Compound & Case & Theory & Remark & Most stable defect charge state at the valence-band edge of 4H-SiC [e] & Lowest-formation-energy charge state at the 4H-SiC conduction band minimum [e] \\
\hline
a C vacancy near the interface of SiO2 on 4H-SiC(11-20) & 6.8 Å into the 4H-SiC from interface 2, at a site bonded to 4 Si & r²SCAN & one site in one model; shallow levels aren't counted & 2 & -2 \\